Computed values

YFe4Ge2 [P4_2/mnm, #136], (100) face; r2SCAN; electron work function 4.57 eV